{"compound": "Hf3NbC2N2(01-15)", "space_group": "R-3m, #166", "method": "r2SCAN meta-GGA", "vacuum work function [eV]": 3.01}
{"compound": "Hf2CuAl3(01-15)", "space_group": "R-3m, #166", "method": "r2SCAN+rVV10", "vacuum work function [eV]": 4.10}
{"compound": "CoRu3(20-21)", "space_group": "P6_3/mmc, #194", "method": "r2SCAN meta-GGA", "vacuum work function [eV]": 4.95}
{"compound": "CrRu3", "space_group": "P63/mmc", "system": "(0001) surface", "method": "r2SCAN meta-GGA", "vacuum work function [eV]": 4.64}
{"compound": "MnP-type PdGe(011)", "method": "GGA-PBEsol", "vacuum work function [eV]": 4.62}
{"compound": "Y5GeS4", "space_group": "I4/m", "system": "(310) surface", "method": "r2SCAN meta-GGA", "vacuum work function [eV]": 2.58}
{"compound": "Gd5Te7(12-1)", "space_group": "P-1, #2", "method": "r2SCAN meta-GGA", "vacuum work function [eV]": 3.77}
{"compound": "CaGeN(010)", "space_group": "C2/m, #12", "method": "r2SCAN meta-GGA", "vacuum work function [eV]": 4.26}
{"compound": "L12-ordered NiPt3(221)", "method": "r2SCAN meta-GGA", "vacuum work function [eV]": 5.14}
{"compound": "Ta2Ni9Cu(113)", "space_group": "P4/mmm, #123", "method": "r2SCAN meta-GGA", "vacuum work function [eV]": 4.94}
{"compound": "Sc3Fe", "space_group": "Cmcm", "system": "(041) surface", "method": "r2SCAN meta-GGA", "vacuum work function [eV]": 3.01}
{"compound": "ε-FeSi(210)", "method": "r2SCAN meta-GGA", "vacuum work function [eV]": 4.72}
{"compound": "PrNi2Sn2", "space_group": "I4/mmm", "system": "(103) surface, no spin", "method": "r2SCAN meta-GGA", "vacuum work function [eV]": 4.09}
{"compound": "Pd8Sn2Ge(112)", "space_group": "P4/mmm, #123", "method": "r2SCAN meta-GGA", "vacuum work function [eV]": 4.66}
{"compound": "MnFe2Co3(101)", "space_group": "P4/mmm, #123", "method": "r2SCAN meta-GGA", "vacuum work function [eV]": 3.97}
{"compound": "Sc3PtCu2(10-12)", "space_group": "P-3m1, #164", "method": "r2SCAN meta-GGA", "vacuum work function [eV]": 3.59}
{"compound": "Mg2IrCu3", "space_group": "R-3m", "system": "(01-15) surface", "method": "r2SCAN meta-GGA", "vacuum work function [eV]": 4.22}
{"compound": "Sc3Se3S(100)", "space_group": "I4_132, #214", "method": "r2SCAN meta-GGA", "vacuum work function [eV]": 3.87}
{"compound": "Ti4VN4(001)", "space_group": "I4/m, #87", "method": "r2SCAN meta-GGA", "vacuum work function [eV]": 2.99}
{"compound": "UIr2Si2(116)", "space_group": "I4/mmm, #139", "method": "r2SCAN meta-GGA", "vacuum work function [eV]": 3.93}
{"compound": "Ca2Pd2Bi(112)", "space_group": "Immm, #71", "method": "r2SCAN meta-GGA", "vacuum work function [eV]": 3.55}
{"compound": "tetragonal Fe2B(211)", "method": "r2SCAN meta-GGA", "vacuum work function [eV]": 4.71, "experimental value": "Fe2B (I4/mcm): work function 3.3 eV"}
{"compound": "La2Te(112)", "space_group": "I4/mmm, #139", "method": "r2SCAN+rVV10", "vacuum work function [eV]": 2.85}
{"compound": "ZrSiPo(001)", "space_group": "P4/nmm, #129", "method": "r2SCAN meta-GGA", "vacuum work function [eV]": 4.58}